DFT results

| Compound | Symmetry | Case | Method | Remark | Result |
|---|---|---|---|---|---|
| Cd3SSe2(100) | No. 44 | 4.3 Å thin film | PBE | - | VBM depth below vacuum 5.85 eV |
| F8Fe3Mn | No. 65 | neutral V_Fe (site 1 of 2), 24-atom supercell | PBEsol+U | not the ground state | total magnetic moment per cell 32 μB; largest atomic spin magnetic moment 4.725 μB |